Q: What does r²SCAN give for an O atom (bonded to 1 Ga and 2 Zn; 3.08 Å from the defect) at an O vacancy holding one H (charge -1; as H on metal; the missing O was bonded to 3 In; nearest metals In at 1.9 Å, In at 1.9 Å, In at 2.0 Å, Zn at 2.9 Å and Ga at 3.5 Å) in amorphous InGaZnO4 (cooled at 3 K/ps) (remark: not checked against measurements; a learned potential made the glass; metals trap two of the electrons, and in HSE06 such forms are almost never as stable as charge +1; includes a lasting rearrangement of the glass; without the cell's charged background, about 0.2 eV higher per unit of positive charge; with the core hole its sign may differ)?
A: The initial-state O 1s binding-energy shift (relative to its element's mean in the defect-free film) is -0.20 eV and the initial-state O 1s binding-energy shift (relative to the same atom without the defect) is 0.10 eV.